Computed values

crystal  space group  case  theory  remark  result
Nb<sub>2</sub>CN  C2/m  -  vdW-DF-cx  -  calculated bandgap 0.00 eV
NaBiO<sub>2</sub>  C2/c  uniaxial [001] strain of -1.5%  HSE06@PBE  -  calculated bandgap 2.03 eV
SrZnSn2O6  P4/mmm  -  DFT-PBE  -  ρ 6.013 g cm⁻³; nearest-neighbor distance averaged over all atoms 2.190 Å; a-axis length 4.069 Å; c-axis lattice parameter 8.112 Å; ⟨d<sub>NN</sub>⟩ (Zn site, 12-fold coordination) 2.855 Å
Zn4CdS5  I-4m2  -  SevenNet-0 (machine-learned potential)  -  C<sub>44</sub> 35.81 GPa; polycrystalline Poisson's ratio ν (Hill average) 0.323; longitudinal sound velocity v<sub>l</sub> (polycrystalline) 4.993 km s⁻¹; S-wave velocity of the polycrystalline material 2.552 km s⁻¹; θ<sub>D</sub> from elastic constants 306.9 K
TiZrS<sub>2</sub>Se<sub>2</sub>  P3m1  -  rev-vdW-DF2  -  cell volume per atom 22.3 Å^3/atom
WMoSTe<sub>3</sub>  P3m1  uniaxial [11-20] strain of +2%, laterally clamped  rev-vdW-DF2  -  hole conductivity effective mass (directional harmonic mean) 0.987 m_0; E<sub>strain</sub> 4.005 meV per atom; applied uniaxial stress (σ > 0 for tension) 2.792 GPa
MgGa<sub>2</sub>PbO<sub>6</sub>  R-3  at 3 GPa  DFT-HSE06  -  calculated lowest direct bandgap 3.608 eV
MgBe<sub>2</sub>P<sub>2</sub>  P-3m1  uniaxial [11-20] strain of -1.6%  CHGNet 0.3.0+D3(BJ) (machine-learned potential)  -  cell volume per atom 13.7 Å^3/atom
WMo<sub>3</sub>Se<sub>4</sub>Te<sub>4</sub>  P3m1  -  r2SCAN+rVV10  doubtful: it includes the strain energy of another functional's geometry  heat of formation -0.44 eV per atom
TiSiC<sub>2</sub>  R3m  -  DFT-PBEsol  without LO-TO splitting  top zone-centre optical mode 753 cm^-1
SiS<sub>2</sub>  P4<sub>2</sub>/mnm  -  HSEsol  doubtful: the step to a band edge, which was taken from another method's bands, may not hold here  calculated bandgap 0.00 eV
V<sub>3</sub>Cu<sub>3</sub>Sn<sub>2</sub>  P-6m2  -  MACE-MPA-0 (machine-learned potential)  -  bulk modulus B<sub>0</sub> 111 GPa
BaPbTi2O6  Amm2  -  DFT-PBEsol  -  heat of formation -2.82 eV per atom
Au<sub>5</sub>Ni<sub>3</sub>Sn<sub>8</sub>  P-3m1  -  DFT-PBE  -  heat of formation -0.14 eV per atom
ScAl3O6  R-3  -  DFT-PBE  doubtful: it includes the strain energy of another functional's geometry  total energy with respect to the R3-ordered phase 14.40 meV per atom
NaLaZr<sub>2</sub>O<sub>6</sub>  P4/mmm  -  DFT-PBE  doubtful  hole conductivity effective mass (directional harmonic mean) 1.472 m_0